hybrid DFT (HSE06) predicts that germanium replacing gallium (GeGa) (site 1 of 2) in Ga4Al3P7 (space group #44) (on 1 of 8 sublattice sites) (remark: doubtful: it includes the strain energy of another functional's geometry) has a substitution energy of 1.9 eV.

OFR2 gives a neutral niobium interstitial (Nb(i)) in NbWV2S8 (space group #25) (24-atom supercell, elemental reference states) (remark: doubtful: it includes the strain energy of another functional's geometry) a defect formation energy of -1.8 eV.

hybrid DFT (HSE06) predicts that the (11-20) surface of Fe5Pt (space group R-3m) (3.9 Å film) (remark: not the ground state; doubtful: the run may have ended in a false, metastable or unconverged electronic or spin state) has a work function of 4.1 eV.

r²SCAN+rVV10 gives indium replacing iridium (InIr) (site 2 of 2) in Ti6Ir7Al16 (space group #225) (on 1 of 7 sublattice sites) a density of states within about 0.4 eV of the Fermi level of 0.316 states/eV per atom.